Calculated properties

* Y-Sc-Cu compound YSc$_{2}$Cu, (110)-oriented slab, thickness t ≈ 8 Å (ordered-cell indices), Hf substitution at the outermost Sc sites: hybrid DFT (HSE06) computed bandgap 0.00 eV
* orthorhombic Ag-Au-Cu compound AgAu$_{5}$Cu (space group Imm2): DFT (r2SCAN) electronic density of states near the Fermi level (within about 0.4 eV) 0.261 states/eV per atom
* tetragonal chromium titanium zirconium nitride CrTiZrN$_{3}$ (space group I4mm): DFT (PBEsol) magnetic moment 0.36 μB/atom
* triclinic Pt$_{5}$SSe$_{7}$Te$_{2}$ (space group P1), middle impurity pair: rVV10 electronic density of states near the Fermi level (within about 0.4 eV) 0.332 states/eV per atom, E$_{int}$ of the pair (< 0 for attraction) 0.024 eV
* Zr2CoGa3 (space group P63/mmc), (10-10) surface, 4.5 Å film: DFT (PBEsol) electronic density of states near the Fermi level (within about 0.2 eV) 1.093 states/eV per atom, maximum local spin moment 0.730 μ_B
* Ga3AlP3Sb (space group R3m), (11-20) surface, 7.9 Å film: r2SCAN+D4 computed bandgap 1.23 eV
* tetragonal Ag$_{2}$Fe$_{2}$O$_{5}$S$_{2}$Sr$_{3}$ (space group I4/mmm), neutral Fe monovacancy (V$_{\mathrm{Fe}}$), cell size N$_{atoms}$ = 28: DFT (r2SCAN) (remark: not the ground state) mean outward displacement of first-shell atoms from the defect site 0.178 Å, largest displacement of a host atom 0.230 Å
* SrMgPt2Zn (space group I-4m2), Ca substituting for Sr, 1 in 5: WC (remark: doubtful: it includes the strain energy of another functional's geometry) energy of substitution 0.08 eV
* orthorhombic La-Pt-Pd-Ga compound La$_{2}$Pt$_{4}$PdGa$_{3}$ (space group C222), Sn incorporated on the Ga sublattice (Sn$_{\mathrm{Ga}}$) (8-fold site), 1 of 9 replaced: PET-OMAD-S (machine-learned potential) energy of substitution -0.15 eV
* La6NiSn2 (space group Fm-3m), (111) surface, 5.9 Å film: r2SCAN+rVV10 electronic density of states near the Fermi level (within about 0.2 eV) 1.299 states/eV per atom
* Nb2Co2SiGe (space group P-4m2): DFT (LDA) (remark: doubtful) hole effective mass (harmonic mean over directions) 0.549 m_0
* monoclinic Ni-Au-Pb compound Ni$_{3}$AuPb$_{6}$ (space group C2/m): DFT (r2SCAN) computed bandgap 0.00 eV
* tetragonal W-Ir-Zn compound W$_{4}$Ir$_{5}$Zn (space group P4/mmm): EV93 electronic density of states near the Fermi level (within about 0.4 eV) 0.460 states/eV per atom
* monoclinic magnesium manganese sulfide Mg$_{5}$MnS$_{6}$ (space group C2/m), Se incorporated on the S sublattice (Se$_{\mathrm{S}}$) (site 1 of 2), 4.17% Se doping: hybrid DFT (HSE06) computed widest band gap in the vicinity of the Fermi level 3.038 eV, computed HOMO-LUMO energy gap ΔE$_{HL}$ 3.038 eV, total spin moment per cell 20 μ_B, maximum local spin moment 4.579 μ_B
* monoclinic strontium antimonide SrSb$_{2}$ (space group P2$_{1}$/m), La incorporated on the Sr sublattice (La$_{\mathrm{Sr}}$), 1 of 8 replaced: DFT (PBEsol) energy of substitution -0.47 eV
* monoclinic platinum palladium silicide Pt$_{6}$Pd$_{4}$Si$_{5}$ (space group C2), Ir incorporated on the Pt sublattice (Ir$_{\mathrm{Pt}}$) (site 5 of 6), 1 of 12 replaced: r2SCAN+rVV10 (remark: doubtful: it includes the strain energy of another functional's geometry) energy of substitution -0.07 eV
* trigonal Cd$_{2}$HgSSe$_{2}$(11$\bar{2}$0) surface (space group P3m1), 8.5 Å thick film: DFT (LDA) valence band maximum below the vacuum level 5.69 eV
* HgTeCl (space group P-1), sheet, 1 layer: r2SCAN+D3(BJ)+SOC electron effective mass 0.50 m_0
* hexagonal Sc-Zn-In compound ScZnIn(10$\bar{1}$0) surface (space group P$\bar{6}$2m), 19.7 Å thick film: r2SCAN+SOC electronic density of states near the Fermi level (within about 0.2 eV) 0.676 states/eV per atom
* LiYbS2 (space group R-3m), Te substituting for S, 1 in 14: mBEEF (remark: doubtful: it includes the strain energy of another functional's geometry) energy of substitution 1.91 eV
* Mg-Pd-Al compound Mg$_{4}$PdAl, (100)-oriented slab, ca. 10 Å thick, outermost magnesium exchanged for silver: rev-vdW-DF2 WF 4.59 eV
* orthorhombic cesium rubidium thallium antimonide CsRbTlSb (space group Imm2): r2SCAN+SOC (remark: doubtful: it includes the strain energy of another functional's geometry) formation energy per atom -0.47 eV/atom
* GeRhTe3, sheet: DFT (PBEsol) electron affinity χ 4.36 eV
* tetragonal Mg-Au compound Mg$_{5}$Au$_{3}$(100) surface (space group I4/mcm), 10.6 Å thick film: DFT (LDA) WF 4.14 eV
* orthorhombic Ca$_{5}$Ge$_{3}$O (space group Fmmm), In incorporated on the Ge sublattice (In$_{\mathrm{Ge}}$) (site 3 of 3), 1 of 12 replaced: DFT (LDA) electronic density of states near the Fermi level (within about 0.4 eV) 0.543 states/eV per atom
* SnGeO4 (space group C2/m), neutral Ge interstitial, 36-atom cell, from the pure elements: vdW-DF2 (remark: doubtful: it includes the strain energy of another functional's geometry) defect formation energy -3.04 eV
* monoclinic zirconium cobalt silicide Zr$_{2}$CoSi$_{2}$(001) surface (space group C2/m), 8.2 Å thick film: vdW-DF3-opt2 WF 3.61 eV
* monoclinic Bi$_{4}$GeSnTe$_{8}$ (space group P2/m), nanosheet, 1 layer thick: DFT (LDA) electron affinity χ 4.48 eV
* zincblende GaP, W incorporated on the Ga sublattice (W$_{\mathrm{Ga}}$), 1 of 16 replaced: hybrid DFT (HSE06) (remark: doubtful: it includes the strain energy of another functional's geometry) energy of substitution 3.48 eV
* Au2Ag6Sb (space group Immm), (010) surface, 13.0 Å film: DFT (r2SCAN) electronic density of states near the Fermi level (within about 0.2 eV) 0.309 states/eV per atom
* Fe2AlSi (space group P4/mmm), (110) surface, 15.7 Å film: DFT (PBEsol) electronic density of states near the Fermi level (within about 0.2 eV) 0.838 states/eV per atom, electron spin polarization in an energy window around E$_{F}$ -38.14 %, maximum local spin moment 1.425 μ_B
* rhombohedral aluminum bismuth sulfide AlBiS$_{2}$(11$\bar{2}$0) surface (space group R$\bar{3}$m), 5.2 Å thick film: PET-OMAD-S (machine-learned potential) γ$_{surf}$ 0.52 J/m²